Computed values

1. bond-breaking step that turns adsorbed CH₃Br into adsorbed CH₃ plus bromine adatom on N/Ti-terminated TiN(100): harmonic transition-state theory on rev-vdW-DF2 (remark: this method missed its lab check on barriers) log10 of the forward rate coefficient in s⁻¹ at 200 °C 10.3, log10 of the forward rate coefficient in s⁻¹ at 300 °C 10.9, log10 of the forward rate coefficient in s⁻¹ at 400 °C 11.3, log₁₀(k_−1/s⁻¹), reverse step, per site with θ = 1 for each reacting adsorbate, T = 300 °C -2.5, log10 of the reaction probability per gas-surface collision at 300 °C -0.4